Calculated properties

Cu2HgSiTe2S2 in No. 5 | HSE | calculated minimum direct band gap 1.01 eV | calculated band gap including spin-orbit coupling 0.95 eV
Ag2HgSnSe2S2 in No. 5 | HSE | calculated minimum direct band gap 0.75 eV | calculated band gap including spin-orbit coupling 0.71 eV
cesium tin sulfide (CsSnS3) in No. 2 | HSE | calculated minimum direct band gap 2.87 eV; vs expt.: band gap 2.44 eV (triclinic)
Zr6Tl2O in Fm-3m | HSE | calculated minimum direct band gap 0.22 eV | calculated band gap including spin-orbit coupling 0.13 eV